First-principles data

- amorphous SiO2 surface with an OH density of 4.1 nm⁻², reaction OH* + Si(nBu)(OH)3 → C4H11O3Si* + H2O (Si(nBu)(OH)3 = butyltrihydroxysilane), 1.45 nm² periodic slab model: r2SCAN+rVV10 (remark: this method missed its lab check on barriers; one patch of a glass that a learned potential made; the reference surface relaxed to a lower form; the slab has a lower form) transition-state energy (relative to the separated reactants) -0.06 eV
- bare Ru(0001), reaction HfCl4 → HfCl3* + Cl* at a full inhibitor layer of diethyl disulfide (bound by Et2S2 → 2 C2H5S*; 2.5 per nm²), 1.57 nm² cell: rev-vdW-DF2//r2SCAN+rVV10 (remark: not checked against measurements; the inhibitors move aside, over an unknown barrier; the top may be a constrained point on the way into the layer) transition-state energy (relative to the separated reactants) 0.26 eV, activation barrier (from the adsorbed state) 0.69 eV, shift of the transition-state energy by the inhibitor (inhibited less uninhibited surface, each at its best site) 2.59 eV
- a-Si3N4 with an areal density of 4.3 per nm² for NH2 and 4.3 per nm² for NH, reaction RuO4 → RuO4* (in which the surface's Si-N bond parts) at a full inhibitor layer of benzotriazole (bound by benzotriazole + NH2* → C6H4N3* + NH3; 3.4 per nm²), less one molecule per cell,, 1.16 nm² periodic slab model: optB88-vdW//r2SCAN+rVV10 (remark: not checked against measurements; from a constrained structure, not a true saddle; its edge-sharing tetrahedra may be unusually reactive; one patch of a glass that a learned potential made; the slab has a lower form) transition-state energy (relative to the separated reactants) 3.80 eV, activation barrier (from the adsorbed state) 4.61 eV, shift of the transition-state energy by the inhibitor (inhibited less uninhibited surface, each at its best site) 3.61 eV
- amorphous Al2O3 with 7.2 OH per nm², reaction O-H* + Ru(EtCp)2 → O-Ru(EtCp)* + EtCpH (Ru(EtCp)2 = bis(ethylcyclopentadienyl)ruthenium) at a full inhibitor layer of ethanol (bound by EtOH + OH* → C2H5O* + H2O; 5.4 per nm²), 1.11 nm² cell: rev-vdW-DF2//r2SCAN+rVV10 (remark: not checked against measurements; a higher saddle may lie on the way; from a constrained structure, not a true saddle; one patch of a glass that a learned potential made; the slab has a lower form) transition-state energy (relative to the separated reactants) 3.87 eV, activation barrier (from the adsorbed state) 4.53 eV, shift of the transition-state energy by the inhibitor (inhibited less uninhibited surface, each at its best site) 2.93 eV